DFT results

Compound	Space group	System	Theory	Remark	Result
Cs3Na3As2	R-3m	Pb substituting for Na, 1 in 12	r2SCAN	doubtful: the cell's symmetry or starting geometry may have kept it from a lower structure	⟨d⟩ from the doped site to its 2 NNs 2.934 angstrom
RhFeS4	P21/c, #14	(010) surface, 11.0 Å film	r2SCAN	-	maximum local spin moment 1.006 μB